YCuTe2 (P3m1), temperature: 600, bands: hse06, carriers: electrons, doping: 19 by derived from AMSET without the carriers' screening of phonons (r2SCAN's bands fitted to HSE06's, with spin-orbit coupling), and from the phonons' Boltzmann equation (r2SCAN+rVV10) => peak n-type ZT at 600 K with the lattice thermal conductivity scaled from 300 K 0.779
BaCu2O2 (I41/amd) by derived from AMSET without the carriers' screening of phonons (r2SCAN's bands fitted to HSE06's, with spin-orbit coupling), and from the phonons' Boltzmann equation (r2SCAN+U) => peak n-type ZT at 600 K with the lattice thermal conductivity scaled from 300 K 0.102
La2GaN3 (C2/c) by derived from AMSET without the carriers' screening of phonons (r2SCAN's bands fitted to HSE06's, with spin-orbit coupling), and from the phonons' Boltzmann equation (r2SCAN+rVV10) => peak n-type ZT at 600 K with the lattice thermal conductivity scaled from 300 K 0.18
AgCd2AlS4 (I-4) by derived from AMSET without the carriers' screening of phonons (r2SCAN's bands fitted to HSE06's, with spin-orbit coupling), and from the phonons' Boltzmann equation (r2SCAN) => peak n-type ZT at 600 K with the lattice thermal conductivity scaled from 300 K 0.222
tetragonal Cu$_{2}$GaAlS$_{4}$ (I-4, No. 82) by derived from AMSET without the carriers' screening of phonons (r2SCAN's bands fitted to HSE06's, with spin-orbit coupling), and from the phonons' Boltzmann equation (r2SCAN) => peak n-type ZT at 600 K with the lattice thermal conductivity scaled from 300 K 0.086
tetragonal MgCdSn$_{2}$P$_{4}$ (I-4, No. 82) by derived from AMSET without the carriers' screening of phonons (r2SCAN's bands fitted to HSE06's, with spin-orbit coupling), and from the phonons' Boltzmann equation (r2SCAN+rVV10) => peak n-type ZT at 600 K with the lattice thermal conductivity scaled from 300 K 0.072
Ag2GaBS4 (I-4) by derived from AMSET without the carriers' screening of phonons (r2SCAN's bands fitted to HSE06's, with spin-orbit coupling), and from the phonons' Boltzmann equation (r2SCAN) => peak n-type ZT at 600 K with the lattice thermal conductivity scaled from 300 K 0.44
cubic Cd$_{4}$TeSe$_{3}$ (P-43m, No. 215) by derived from AMSET without the carriers' screening of phonons (r2SCAN's bands fitted to HSE06's, with spin-orbit coupling), and from the phonons' Boltzmann equation (r2SCAN+rVV10) => peak n-type ZT at 600 K with the lattice thermal conductivity scaled from 300 K 0.136
monoclinic BaSe$_{2}$S (P2$_{1}$, No. 4), temperature: 300 by derived from AMSET without the carriers' screening of phonons (r2SCAN's bands fitted to HSE06's, with spin-orbit coupling), and from the phonons' Boltzmann equation (r2SCAN+rVV10) => peak n-type ZT at 600 K with the lattice thermal conductivity scaled from 300 K 0.288
sphalerite-type cadmium(II) selenide by derived from AMSET without the carriers' screening of phonons (r2SCAN's bands fitted to HSE06's, with spin-orbit coupling), and from the phonons' Boltzmann equation (r2SCAN+rVV10) => peak n-type ZT at 600 K with the lattice thermal conductivity scaled from 300 K 0.082
tetragonal CdZn$_{4}$Te$_{5}$ (I-4, No. 82), temperature: 300 by derived from AMSET without the carriers' screening of phonons (r2SCAN's bands fitted to HSE06's, with spin-orbit coupling), and from the phonons' Boltzmann equation (r2SCAN) => peak n-type ZT at 600 K with the lattice thermal conductivity scaled from 300 K 0.080
Cd3Te2Se (Cc) by derived from AMSET without the carriers' screening of phonons (r2SCAN's bands fitted to HSE06's, with spin-orbit coupling), and from the phonons' Boltzmann equation (r2SCAN+rVV10) => peak n-type ZT at 600 K with the lattice thermal conductivity scaled from 300 K 0.156
triclinic AgZn$_{3}$InS$_{5}$ (P1, No. 1) by derived from AMSET without the carriers' screening of phonons (r2SCAN's bands fitted to HSE06's, with spin-orbit coupling), and from the phonons' Boltzmann equation (r2SCAN) => peak n-type ZT at 600 K with the lattice thermal conductivity scaled from 300 K 0.119
orthorhombic YScSe$_{3}$ (Pnma, No. 62), temperature: 300 by derived from AMSET without the carriers' screening of phonons (r2SCAN's bands fitted to HSE06's, with spin-orbit coupling), and from the phonons' Boltzmann equation (r2SCAN+rVV10) => peak n-type ZT at 600 K with the lattice thermal conductivity scaled from 300 K 0.252
Li2CaGeO4 (I-42m) by derived from AMSET without the carriers' screening of phonons (r2SCAN's bands fitted to HSE06's, with spin-orbit coupling), and from the phonons' Boltzmann equation (r2SCAN+rVV10) => peak n-type ZT at 600 K with the lattice thermal conductivity scaled from 300 K 0.021
CuAlTeS (Cc) by derived from AMSET without the carriers' screening of phonons (r2SCAN's bands fitted to HSE06's, with spin-orbit coupling), and from the phonons' Boltzmann equation (r2SCAN+rVV10) => peak n-type ZT at 600 K with the lattice thermal conductivity scaled from 300 K 0.387
tetragonal Zn$_{5}$Te$_{4}$S (I-4, No. 82), temperature: 300 by derived from AMSET without the carriers' screening of phonons (r2SCAN's bands fitted to HSE06's, with spin-orbit coupling), and from the phonons' Boltzmann equation (r2SCAN+rVV10) => peak n-type ZT at 600 K with the lattice thermal conductivity scaled from 300 K 0.067
MgSiAsP (Cc), temperature: 300 by derived from AMSET without the carriers' screening of phonons (r2SCAN's bands fitted to HSE06's, with spin-orbit coupling), and from the phonons' Boltzmann equation (r2SCAN) => peak n-type ZT at 600 K with the lattice thermal conductivity scaled from 300 K 0.0692
trigonal K$_{2}$Mg$_{2}$Si$_{2}$O$_{7}$ (P-31m, No. 162) by derived from AMSET without the carriers' screening of phonons (r2SCAN's bands fitted to HSE06's, with spin-orbit coupling), and from the phonons' Boltzmann equation (r2SCAN) => peak n-type ZT at 600 K with the lattice thermal conductivity scaled from 300 K 0.0242
tetragonal ZnIn$_{2}$GeN$_{4}$ (I-42m, No. 121) by derived from AMSET without the carriers' screening of phonons (r2SCAN's bands fitted to HSE06's, with spin-orbit coupling), and from the phonons' Boltzmann equation (r2SCAN) => peak n-type ZT at 600 K with the lattice thermal conductivity scaled from 300 K 0.0148
MgHg2CdS4 (I-42m) by derived from AMSET without the carriers' screening of phonons (r2SCAN's bands fitted to HSE06's, with spin-orbit coupling), and from the phonons' Boltzmann equation (r2SCAN+rVV10) => peak n-type ZT at 600 K with the lattice thermal conductivity scaled from 300 K 0.283
triclinic Re$_{2}$SeS$_{3}$ (P-1, No. 2) by derived from AMSET without the carriers' screening of phonons (r2SCAN's bands fitted to HSE06's, with spin-orbit coupling), and from the phonons' Boltzmann equation (r2SCAN+rVV10) => peak n-type ZT at 600 K with the lattice thermal conductivity scaled from 300 K 0.084
tetragonal Cu$_{4}$HfSe$_{4}$ (I-42m, No. 121) by derived from AMSET without the carriers' screening of phonons (r2SCAN's bands fitted to HSE06's, with spin-orbit coupling), and from the phonons' Boltzmann equation (r2SCAN) => peak n-type ZT at 600 K with the lattice thermal conductivity scaled from 300 K 0.609
trigonal AlSiP (P3m1, No. 156), temperature: 300 by derived from AMSET without the carriers' screening of phonons (r2SCAN's bands fitted to HSE06's, with spin-orbit coupling), and from the phonons' Boltzmann equation (r2SCAN) => peak n-type ZT at 600 K with the lattice thermal conductivity scaled from 300 K 0.055
tetragonal Bi$_{2}$OSe$_{2}$ (P4/nmm, No. 129) by derived from AMSET without the carriers' screening of phonons (r2SCAN's bands fitted to HSE06's, with spin-orbit coupling), and from the phonons' Boltzmann equation (r2SCAN+rVV10) => peak n-type ZT at 600 K with the lattice thermal conductivity scaled from 300 K 0.77
epsilon-indium(II) selenide by derived from AMSET without the carriers' screening of phonons (r2SCAN's bands fitted to HSE06's, with spin-orbit coupling), and from the phonons' Boltzmann equation (r2SCAN+rVV10) => peak n-type ZT at 600 K with the lattice thermal conductivity scaled from 300 K 0.084
tetragonal Ag$_{2}$MgGeSe$_{4}$ (I-4, No. 82) by derived from AMSET without the carriers' screening of phonons (r2SCAN's bands fitted to HSE06's, with spin-orbit coupling), and from the phonons' Boltzmann equation (r2SCAN+rVV10) => peak n-type ZT at 600 K with the lattice thermal conductivity scaled from 300 K 0.72